- Hf4RhZn (P4/mmm), (001)-plane biaxial strain: +3%, cell clamped out of plane: optB88-vdW electronic DOS in a window of about ±0.2 eV centered on the Fermi energy 0.620 states/eV per atom
- SrMg2Ti2O7 (Imm2), -1% strain applied along the [100] axis: DFT-r2SCAN a-axis lattice constant 3.920 angstrom, b lattice parameter 16.56 angstrom, unit cell dimension c 4.092 angstrom, density 4.300 g/cm3, average nearest-neighbour interatomic distance 1.974 angstrom, minimum first-shell distance around Mg 1.986 angstrom